Calculated properties

| formula | symmetry | system | functional | remark | result |
|---|---|---|---|---|---|
| BiIn₂Ag | R3m | - | DFT-PBEsol | - | N(E) within ~0.2 eV of E_F 0.373 states/eV per atom; average band velocity magnitude at E_F 9.780 10⁵ m/s |
| Mn₃NbTi₂ | P4/mmm | - | DFT (LDA) | - | N(E) within ~0.2 eV of E_F 0.837 states/eV per atom |
| Pd₂Ir | I4/mmm | at 8 GPa | DFT-HSE06 | - | N(E) within ~0.2 eV of E_F 1.069 states/eV per atom; average band velocity magnitude at E_F 5.271 10⁵ m/s |
| C15 Cr₂Zr | - | +1.5% biaxial strain in the (111) plane | DFT-r2SCAN | - | N(E) within ~0.2 eV of E_F 0.615 states/eV per atom; strain-induced change in total energy 4.611 meV per atom; average in-plane stress (tensile positive) 3.363 GPa |
| Au₃Mn | I4/mmm | - | DFT-r2SCAN | not the ground state | N(E) within ~0.2 eV of E_F 0.353 states/eV per atom; spin polarization near the Fermi level -17.27 %; Voigt–Reuss–Hill shear modulus 28.50 GPa; VRH-averaged elastic modulus E 80.02 GPa; elastic modulus C11 165.3 GPa; elastic modulus C12 119.8 GPa |
| RhTa₄Si | I422 | - | optB86b-vdW | - | N(E) within ~0.2 eV of E_F 0.837 states/eV per atom |
| AuRuTa₄ | P4/mmm | - | DFT (LDA) | - | N(E) within ~0.2 eV of E_F 1.018 states/eV per atom |
| Au₂MnMg | Fm3̄m | - | DFT-r2SCAN | - | N(E) within ~0.2 eV of E_F 0.354 states/eV per atom; average band velocity magnitude at E_F 10.32 10⁵ m/s; spin polarization near the Fermi level -26.75 %; max. atomic spin moment m_s 4.194 μB |
| Hf₄N | Cmce | - | DFT-PBEsol | - | N(E) within ~0.2 eV of E_F 0.608 states/eV per atom |
| Pt₂ZrLi | P4/mmm | on the lattice of LiNbPt2 | WC | - | N(E) within ~0.2 eV of E_F 0.632 states/eV per atom |
| Al₂Pt₅U | I4/mmm | - | HISS | - | N(E) within ~0.2 eV of E_F 0.169 states/eV per atom; spin polarization near the Fermi level -0.97 %; max. atomic spin moment m_s 1.863 μB |
| Ni₂PdTa | P4/mmm | on the lattice of TaFeNi2 | DFT-PBEsol | - | N(E) within ~0.2 eV of E_F 1.505 states/eV per atom; average band velocity magnitude at E_F 1.998 10⁵ m/s; max. atomic spin moment m_s 0.000 μB |
| Ru₅TaSi₄ | P4/mmm | - | optB88-vdW | - | N(E) within ~0.2 eV of E_F 0.375 states/eV per atom |
| Hg₂RaP₂ | P3̄m1 | - | DFT-PBEsol | - | N(E) within ~0.2 eV of E_F 0.071 states/eV per atom |
| CuMgO₂ | I4mm | on the lattice of MgSnO2 | r²SCAN+D3(BJ) | - | N(E) within ~0.2 eV of E_F 0.178 states/eV per atom; average band velocity magnitude at E_F 6.530 10⁵ m/s; elastic modulus C11 134.6 GPa; elastic modulus C12 211.3 GPa; elastic modulus C13 -2.74 GPa; elastic modulus C33 -4.66 GPa |
| HfMn2P2 | I4/mmm | - | rSCAN | - | N(E) within ~0.2 eV of E_F 0.649 states/eV per atom |
| InAu₆Sb | Pmm2 | -1.5% uniaxial strain along [100] | DFT (LDA) | doubtful: the k-mesh, or the interpolation on it, may be too coarse | N(E) within ~0.2 eV of E_F 0.315 states/eV per atom |
| Mn₃Fe₇ | P3m1 | - | DFT-PBEsol | - | N(E) within ~0.2 eV of E_F 1.201 states/eV per atom |
| WMo2Te6 | C2/m | - | HISS | doubtful: the average over energy may be far from the value at the Fermi level itself, and can even change the other way | N(E) within ~0.2 eV of E_F 0.447 states/eV per atom |
| LiAuMn | I4mm | - | rSCAN | - | N(E) within ~0.2 eV of E_F 0.312 states/eV per atom; average band velocity magnitude at E_F 7.034 10⁵ m/s; spin polarization near the Fermi level -13.78 %; max. atomic spin moment m_s 3.991 μB |
| Al₂WTi₂ | C2/m | +1.2% biaxial strain in the (001) plane | DFT-PBEsol | - | N(E) within ~0.2 eV of E_F 0.738 states/eV per atom; strain-induced change in total energy 4.328 meV per atom; average in-plane stress (tensile positive) 3.458 GPa |
| W₄Mo₅ | P3̄m1 | - | DFT-r2SCAN | - | N(E) within ~0.2 eV of E_F 0.494 states/eV per atom |
| Al₄V₅ | I4/mmm | - | MVS | - | N(E) within ~0.2 eV of E_F 0.541 states/eV per atom |
| Ti₃Sc₂N₄ | P3̄m1 | - | DFT-PBEsol | - | N(E) within ~0.2 eV of E_F 0.462 states/eV per atom |
| BaO₄ | P2/m | on the lattice of SrO4 | DFT-r2SCAN | doubtful: a missing or small moment may come from starting with too little spin, or none | N(E) within ~0.2 eV of E_F 1.240 states/eV per atom |
| PtNiNb₂ | Pmm2 | at 2 GPa | HSE03+SOC | - | N(E) within ~0.2 eV of E_F 0.797 states/eV per atom; average band velocity magnitude at E_F 3.731 10⁵ m/s |
| Cu3Au-type Cu₃Pd | - | - | HSE12s | doubtful: the k-mesh, or the interpolation on it, may be too coarse | N(E) within ~0.2 eV of E_F 0.236 states/eV per atom; average band velocity magnitude at E_F 10.68 10⁵ m/s |
| NbZr₂B₄ | Immm | - | DFT (LDA) | - | N(E) within ~0.2 eV of E_F 0.373 states/eV per atom |
| GaCo₂Ir₂Mn₂Si | P4̄m2 | - | DFT (LDA) | - | N(E) within ~0.2 eV of E_F 0.361 states/eV per atom; spin polarization near the Fermi level 95.11 %; max. atomic spin moment m_s 3.187 μB; MAE density (easy axis if positive) -0.221 MJ/m³; element-resolved orbital moment for the most magnetic element 0.074 μB |
| W₄NbTa | C2/m | - | WC | - | N(E) within ~0.2 eV of E_F 0.376 states/eV per atom |
| CuRu₄ | I4/m | - | DFT-r2SCAN | - | N(E) within ~0.2 eV of E_F 1.219 states/eV per atom |
| AgAu | I4₁/amd | started as I41/amd | DFT-r2SCAN | - | N(E) within ~0.2 eV of E_F 0.249 states/eV per atom; average band velocity magnitude at E_F 12.60 10⁵ m/s; Voigt–Reuss–Hill shear modulus 28.95 GPa; VRH-averaged elastic modulus E 80.78 GPa; elastic modulus C11 151.7 GPa; elastic modulus C12 111.9 GPa |